First-principles data

Compound	Case	Theory	Remark	Result
Si2N2O with an amorphous structure	reaction Si-O + H2 → Si-H + H-O of one molecule with one Si-O bond, cleavage of one 1.68 Å bond chosen for a low-lying product, between an attacked Si bonded to 3 O and 1 N and a leaving O bridging 2 Si at an angle of 89°	PBE0-D3(BJ) on r2SCAN+rVV10 geometries	not checked against measurements; a learned potential made the glass	energy of the molecule beside the bond before it reacts (relative to the free gas and the empty glass) 0.22 eV
baddeleyite (ZrO2)	hydrogen at an interstitial site neighboring hydrogen at an interstitial site, charge -1, spin 1/2, about C1 symmetry, nucleus: Zr with 7 O at 2.11 to 2.29 Å and 1 H at 2.40 Å, with the most spin	r2SCAN on HSE06 geometries	hardly checked against measurements for such a metal; this charge is never the stable one; the orbital term is left out, and may be large; the isotropic part lacks core polarization; in a test radical the isotropic part was over 25% off the all-electron value	axial ⁹¹Zr hyperfine coupling b (A∥ = a + 2b) -8.19 MHz
amorphous oxide with a metal composition of In:Ga:Zn = 1:3:2	Zn atom (bonded to 4 O; 3.89 Å from the defect) at an O vacancy (charge 0; the missing O was bonded to 2 Ga and 1 Zn; nearest metals Ga at 1.6 Å, Ga at 1.7 Å, Zn at 1.8 Å, Ga at 3.7 Å and Zn at 3.9 Å)	HSE06 on r2SCAN geometries	such values missed their lab check; a learned potential made the glass	quadrupole coupling C_Q of ⁶⁷Zn -13.8 MHz
interstitial H in amorphous In-Ga-Zn oxide (In:Ga:Zn = 2:1:1)	charge +1, as a hydroxyl whose O is bonded to Ga at 1.89 Å, In at 2.22 Å, with the next O 2.4 Å from H	r2SCAN	a learned potential made the glass; this method's wavenumbers just missed their lab check	harmonic O-H stretch wavenumber 3758 cm-1; O-H bond length 0.966 Å; Bader charge of H 0.61 e
OH-terminated amorphous Al2O3 (7.2 OH nm⁻²)	reaction [C5H7O2]* + Mo(MeCp)(CO)2(NO) → [C5H7O2]Mo(MeCp)(CO)(NO)* + CO (Mo(MeCp)(CO)2(NO) = dicarbonyl(methylcyclopentadienyl)(nitrosyl)molybdenum) at a full inhibitor layer of acetylacetone (enol) (bound by Hacac + OH* → C5H7O2* + H2O; 3.6 per nm²), slab cell with a surface area of 1.11 nm²	HSE06-D3(BJ)//r2SCAN+rVV10	not checked against measurements; one patch of a glass that a learned potential made; the slab has a lower form	reaction energy (from the separated reactants to the adsorbed products) 0.81 eV; reaction energy (from the separated reactants to the separated products) 0.90 eV
the gas-phase reaction CdMe → Cd + Me	-	r2SCAN-D4//PBE0-D3(BJ)	-	bond dissociation enthalpy at 298 K 48.5 kJ/mol
thermal ALD of WSi2 on Si-terminated tetragonal WSi2(112) from W((CH3)3CN)2(N(CH3)2)2, then SiH4, then H2	doses: 10 Pa for 2 s then 100 Pa for 10 s then 100 Pa for 10 s, with 5 s purges	a mean-field microkinetic model on RPBE//rev-vdW-DF2 (worse than guessing on published processes)	this model missed its lab check; growth from the precursor alone may be false; the model has no sink for the precursor's carbon, so any that stays limits growth; saturation is unsure, as dense layers rebuild the surface; no growth of WSi2; that may be false, as this functional puts deposition too far uphill	net Si growth per cycle (100 °C) 0.00 atoms/nm²; net W growth per cycle (100 °C) 0.00 atoms/nm²; net Si growth per cycle (200 °C) 0.00 atoms/nm²; net W growth per cycle (200 °C) 0.00 atoms/nm²; net Si growth per cycle (300 °C) 0.00 atoms/nm²; net W growth per cycle (300 °C) 0.00 atoms/nm²
subsurface interstitial O under the Al/Ir-terminated IrAl(110) surface	the most weakly bound atom of an adsorbed layer of 9.8 O atoms/nm² (5 per cell), with the others left on the surface, most stable site up to 2.15 Å deep	rev-vdW-DF2	this method missed its lab check on pure metals	energy relative to O on the surface 1.62 eV
bare (110) face of molybdenum	reaction [C6H5O]* + MoCl5 → Cl* + [C6H5O]MoCl4* at a full inhibitor layer of phenol (bound by phenol → C6H5O* + ½ H2; 2.6 per nm²), 1.54 nm² surface unit cell, gas-phase pressure of 10 Pa	transition-state theory on r2SCAN+rVV10	not checked against measurements; each molecule is taken to wait as the bound ion; the adsorbed precursor is ionized, so this holds only at about one per cell; with estimated vibrations	log10 of the prefactor of the reaction from the adsorbed state in s⁻¹ (400 °C) 12.0; log10 of the rate constant of the reaction from the adsorbed state in s⁻¹ (400 °C) 6.2
clean Si0.75Ge0.25(001)-(2×1), coherently strained to the Si lattice constant (−1.0%)	reaction AsH3(g) → AsH2* + H* (dissociative adsorption; AsH2 goes to the Si atom and H to the Ge atom) at the two atoms of one dimer (bare Si and bare Ge), lateral cell area of 2.36 nm²	RPBE//r2SCAN+rVV10	not checked against measurements; one random arrangement of the alloy	adsorption energy before reaction (negative if bound) -0.39 eV; reaction energy (from the separated reactants to the product) -1.29 eV
the gas-phase dissociation WF2Cl3 → WFCl3 + F	-	CCSD(T)//ωB97X-D3(BJ)	not checked against measurements	bond dissociation energy at 0 K 4.57 eV
gas-phase dissociative electron attachment e⁻ + AlMe2(Me-amd) → AlMe2⁻ + Me-amd	Me-amd: N,N'-dimethylacetamidinato	ωB97M-V//ωB97X-D3(BJ)	not checked against measurements	thermochemical threshold energy at 0 K 4.28 eV